Computed values

(010)-oriented Mn₄FeGe surface (space group Cmmm, orthorhombic) by r2SCAN -> specific surface energy 1.72 J m-2